Simulation summary

formula & system & method & Bader charge of O (mean over 2 atoms 2.3 Å from the defect's centre) [e] & Bader charge of O (one atom 2.4 Å from the defect's centre) [e] & Bader charge of Hf (one atom 2.7 Å from the defect's centre) [e] & Bader charge of Hf (one atom 2.8 Å from the defect's centre) [e] & Bader charge of O (one atom 2.8 Å from the defect's centre) [e] & Bader charge of O (one atom 3.0 Å from the defect's centre) [e] \\
\hline
m-HfO₂ & substitutional strontium impurity at the hafnium site neighboring a substitutional sulfur impurity at the oxygen site, -2 charge state, on the oxygen site with 3 hafnium neighbors between 2.04 and 2.14 Å & r2SCAN & -1.34 & -1.29 & 2.53 & 2.52 & -1.29 & -1.29 \\